First-principles data

PtNi (space group #221) was studied in DFT-LDA (remark: doubtful: it includes the strain energy of another functional's geometry), where its energy relative to the P2 phase equals 35.31 meV/atom.

VTiO4 (space group #119) was studied in PET-OMat-S (machine-learned potential), where its energy relative to the P2 phase equals -67.46 meV/atom.